Computed values

r2SCAN+rVV10 run on ethanol on the clean Ir(111) surface, molecular adsorption, coverage 0.98 nm⁻² finished: shortest O-Ir bond length between adsorbate and surface = 2.24 angstrom, largest Δd(C-O) on adsorption = 0.032 angstrom, largest Δd(O-H) on adsorption = 0.010 angstrom